First-principles data

| compound | system | method | remark | ¹¹⁵In nuclear quadrupole coupling constant (C_Q) [MHz] | electric field gradient asymmetry parameter |
|---|---|---|---|---|---|
| amorphous In2O3 (a-In2O3) | In atom (bonded to 5 O; 3.67 Å from the defect) at interstitial H (charge -1; as H on metal; nearest metals In at 1.8 Å, In at 2.0 Å, In at 2.8 Å, In at 3.2 Å and In at 3.3 Å) | r2SCAN | such values missed their lab check, which had only other elements; a learned potential made the glass; usually not the lowest form at this charge | 124 | 0.63 |